First-principles data

Ta2N (space group P-31m), Br trapped at a vacancy of N, the lowest of the inequivalent N sites, Br next to 6 Ta and 3 N; r²SCAN+rVV10 on rescaled r²SCAN geometries (remark: not checked against measurements; the lowest interstitial has a host atom off its site, which may take a high barrier to reach; in the undisturbed crystal it would dissolve less, bind to vacancies more strongly and perhaps move faster; the small cell strains the interstitial, raising its energy); binding energy of interstitial bromine to the vacancy excluding ZPE (positive for attraction): 2.32 eV; energy released when the vacancy captures an interstitial Br atom (positive if exothermic, with r²SCAN zero-point correction): 2.32 eV
TaC (space group Fm-3m), Br trapped at a vacancy of C, Br next to 6 Ta and 12 C; r²SCAN+rVV10 on rescaled r²SCAN geometries (remark: not checked against measurements; the small cell strains the interstitial, raising its energy); binding energy of interstitial bromine to the vacancy excluding ZPE (positive for attraction): 5.69 eV; energy released when the vacancy captures an interstitial Br atom (positive if exothermic, with r²SCAN zero-point correction): 5.69 eV